First-principles data

substrate-free ZrO2 film 4 cation layers thick, cut parallel to the (011) plane of the monoclinic P21/c crystal, without adsorbed species by one-shot HSE06 on r2SCAN+rVV10 orbitals and geometries (remark: this method missed its lab check; the k-mesh can miss a band edge) → ionisation energy from the bulk band edge (mean of both faces) 7.06 eV
vacuum-separated HfO2 (001) slab containing 6 cation planes and constructed from the tetragonal structure (space group P42/nmc), indexing cell 3.6 Å × 3.6 Å × 5.2 Å, HF uptake of 2 per 25 Å² per side by r2SCAN+rVV10 (remark: not checked against measurements; it may have no barrier to the lower form; sensitive to the arrangement of H; only metastable; the k-mesh can miss a band edge) → ionization energy averaged over both surfaces 7.46 eV, E_vac − E_CBM averaged over both faces 2.80 eV, computed VBM–CBM gap (counting any surface states) 4.66 eV
substrate-free Hf0.5Zr0.5O2 film 12 cation layers thick, cut parallel to the (101) plane of the non-polar Pbcn crystal, indices defined for lattice constants 4.9, 5.7, 5.2 Å, hafnium and zirconium occupying alternate planes, nothing adsorbed by r2SCAN+rVV10 (remark: not checked against measurements; the k-mesh can miss a band edge) → E_vac − E_VBM at the surface with the higher E_vac 6.87 eV, surface ionization potential on the side where the vacuum level lies lower 6.79 eV, electron affinity (EA) at the higher-vacuum-level face 2.50 eV, depth of the conduction band minimum below the lower of the two surface vacuum levels 2.43 eV, computed VBM–CBM gap (counting any surface states) 4.37 eV